First-principles data

With r²SCAN+rVV10, we obtain for PbBi2Se4 [R-3m] a polar well depth of 0.0 meV atom⁻¹ and a ferroelectric switching barrier of 0.0 meV atom⁻¹.